Calculated properties

| Compound | Case | Method | Remark | Result |
|---|---|---|---|---|
| H-transfer step from adsorbed HCOO to the Ru(10-15) surface, HCOO* → CO2* + H* | - | rev-vdW-DF2 | this method missed its lab check | activation energy from the adsorbed reactant 1.09 eV |
| the reaction cyclo[C(CCH2)CHCHCHCH]* → cyclo[C(CCH)CHCHCHCH]* + H* on Al/Ir-terminated IrAl(110) | - | optB88-vdW//rev-vdW-DF2 | the same calculation in rev-vdW-DF2 missed its lab check | activation energy from the adsorbed reactant 0.73 eV; energy of the activated complex relative to the reactant in the gas phase -2.00 eV |
| SiH4* → SiH3* + H* on Mo(110) already carrying 5.3 × 10¹⁴ Cl adatoms/cm² | periodic surface cell of 1.12 square nanometres | optB88-vdW//rev-vdW-DF2 | the same calculation in rev-vdW-DF2 missed its lab check on clean surfaces' barriers; the layer rearranges into a higher form than its reference, and a lower one may exist; it may split as it lands | activation energy from the adsorbed reactant 0.05 eV |
| reaction hfac* → CHC(CF3)O* + CF3CO* on Rh(111) | hfac: hexafluoroacetylacetonate | RPBE//rev-vdW-DF2 | - | activation energy from the adsorbed reactant 0.60 eV |